With HSE06+D3(BJ), we obtain for Ti2ZrHfS8 [P2/m, monoclinic] a calculated VBM–CBM gap of 1.04 eV. With LDA, we obtain for a sheet of ZrHfS3Se [C2/m, monoclinic] (3 layers) a CBM effective mass of 0.36 mₑ. With r²SCAN, we obtain for Zn_Ga in GaFeCrV [F-43m, cubic] (1 in 8) (remark: doubtful) a DOS near E_F (about ±0.4 eV) of 0.749 states/eV per atom, a spin polarization ratio near the Fermi energy of -6.95 %, a net spin magnetic moment per cell of 24.35 μ_B and a largest local magnetic moment (spin contribution) of 2.583 μ_B. With PBEsol, we obtain for Hf_Zr (site 2 of 3) in Al2Zr3 [P4_2/mnm, tetragonal] (1 in 24) a substitution energy E_sub of 0.15 eV. With r²SCAN, we obtain for W substituting for Sc in ScRhPt2 [P4/mmm] (1 in 8) a DOS near E_F (about ±0.4 eV) of 0.688 states/eV per atom. With PET-OMat-S (machine-learned potential), we obtain for Mn3Ge2 [R-3m, rhombohedral] a cell volume per atom of 13.8 Å³/atom. Calculations on the (10-10) surface of KGdTe2 [R-3m] (7.7 Å film) with r²SCAN yield a surface energy σ of 0.63 J m-2. With PBEsol, we obtain for neutral V_Si in Ga2CaSiN4 [I-42m, tetragonal] (32-atom cell, from the pure elements) a formation energy E_f of 11.66 eV. With PET-OMAD-S (machine-learned potential), we obtain for SnSrS2 [Cm, monoclinic] a cell volume per atom of 25.6 Å³/atom. Calculations on In2Ta2CO7 [P1] (middle pair) with LC-ωPBE yield a calculated maximum gap around the Fermi energy of 7.169 eV, a calculated electronic gap between occupied and empty levels of 7.169 eV, a net spin magnetic moment per cell of 2 μ_B and a largest local magnetic moment (spin contribution) of 1.123 μ_B. Calculations on Ge11C (100) [C2, monoclinic] (12.2 Å film) with r²SCAN yield a vacuum work function of 4.47 eV. Calculations on neutral V_Zr (site 2 of 2) in ordered Hf0.2Zr0.8C [C2/m, monoclinic] (30-atom cell, from the pure elements) with vdW-DF2 (remark: doubtful: it includes the strain energy of another functional's geometry) yield a formation energy E_f of 7.96 eV. With PET-OMAD-S (machine-learned potential), we obtain for Zn substituting for Ga in CaRh2GaGe [I4mm] (1 in 5) a substitution energy E_sub of 0.87 eV. With LAK, we obtain for GaAlS2I2 [Pc, monoclinic] a CBM effective mass of 0.52 mₑ. With r²SCAN+D4, we obtain for neutral Sb_As (site 3 of 4) in In7P2As4Sb [R3m, rhombohedral] (42-atom cell, from the pure elements) (remark: doubtful: it includes the strain energy of another functional's geometry) a formation energy E_f of 0.45 eV. With r²SCAN, we obtain for Sc_Ca in WCa2O5 [C2, monoclinic] (1 in 8) a cell parameter a of 10.80 Å, a b lattice parameter of 4.019 Å, a length of lattice vector c of 6.497 Å, a mean dopant-site bond length (CN = 5) of 2.091 Å and a change in average atomic volume of -2.977 %.